DFT results

| crystal | system | method | remark | quadrupole coupling C_Q of ¹⁷O [MHz] |
|---|---|---|---|---|
| amorphous InGaZnO4 (cooled at 3 K/ps) | O atom (bonded to 2 In and 2 Ga; to 1 In, 2 Ga and 1 Zn without the defect; 3.91 Å from the defect) at interstitial H (charge +1; as a hydroxyl; nearest metals In at 2.3 Å, Zn at 2.4 Å, Zn at 2.4 Å, Ga at 2.7 Å and In at 2.8 Å) | LAK on r²SCAN geometries | such values missed their lab check; a learned potential made the glass; includes a lasting rearrangement of the glass | -4.46 |